DFT results

1. Si(110) with all other surface sites terminated by H, reaction GeH3SiH3(g) → GeH2SiH3* + H* (dissociative adsorption) at two bonded surface atoms (bare Si and bare Si), simulation box cross-sectional area: 1.25 nm2: HSE06-D3(BJ)//r2SCAN+rVV10 with a ωB97M-V cluster correction (remark: not checked against measurements) adsorption energy E_ads of the reactant (negative = exothermic) -0.60 eV, relative energy of the product (non-interacting reactants taken as zero) -2.65 eV